DFT results

With r2SCAN, we obtain for Ni at the Σ5 (001) twist grain boundary in fcc Cu (one solute atom per 0.64 nm²) (remark: this method missed its lab check) a solute segregation energy to the lowest-energy site from a substitutional site in bulk Cu (negative if bound) of 0.01 eV.